A-lanthanum(III) oxide, vacancy–F defect pair (V_O–F_O), charge -3, spin 1, on the O site with 6 La at a mean 2.73 Å and the O site with 4 La at a mean 2.39 Å, about C1 symmetry, nucleus: La with 6 O at 2.41 to 3.16 Å, 3.75 Å from the atom with the most spin by r2SCAN on HSE06 geometries (remark: hardly checked against measurements for such a metal; the ground state is unsure; the orbital term is left out, and may be large; the isotropic part lacks core polarization) => ¹³⁹La isotropic hyperfine coupling constant 71.5 MHz, b(¹³⁹La) (A∥ = a_iso + 2b) 6.09 MHz